Simulation summary

| crystal | symmetry | case | functional | min. optical phonon freq. at Γ (imag. as negative) [cm-1] |
|---|---|---|---|---|
| 4H-SiC | P63mc | at 7.5 GPa | PET-MAD-S 1.6 (machine-learned potential) | 191.4 |
| KScF4 | I-4m2 | - | DFT-PBEsol | -145.0 |